amorphous form of InGaZnO$_4$, O atom (bonded to 1 In, 1 Ga and 1 Zn; 1.59 Å from the defect) at an O vacancy holding two H (charge +2; as one H on metal and a hydroxyl; the missing O was bonded to 3 In and 1 Zn; nearest metals Zn at 1.7 Å, In at 2.2 Å, In at 2.3 Å, In at 2.5 Å and Zn at 3.0 Å)
functional: LAK on r²SCAN geometries
remark: such values missed their lab check; a learned potential made the glass
¹⁷O C_Q: 4.03 MHz